First-principles data

HSE06 run on near-interface Si dangling bond backed by three O, SiO2 on Si(110), 4.3 Å into the amorphous SiO2 from interface 2, total charge 0, reaction: Si• + HF → Si-F + H (remark: one path at one site in one model; the released atom ends up bonded, not free; may include a change elsewhere in the stack; the reactants have a lower arrangement; not checked against measurements) finished: energy of the initial state relative to the neutral dangling bond alone and HF in the gas = 0.24 eV
r²SCAN run on undercoordinated Si atom with three C neighbours near the interface of 4H-SiC/SiO2 on the polar faces of the 4H-SiC, 0.8 Å into the 4H-SiC from interface 1, the Si face, (0001), of 4H-SiC against SiO2, total charge 0, reaction: Si• + HF → Si-F + H (remark: one path at one site in one model; the released atom ends up bonded, not free; not checked against measurements) finished: energy of the initial state relative to the neutral dangling bond alone and HF in the gas = -0.42 eV, energy of the final state relative to the neutral dangling bond alone and HF in the gas = -2.21 eV, reaction energy from separated reactants to separated products = -0.06 eV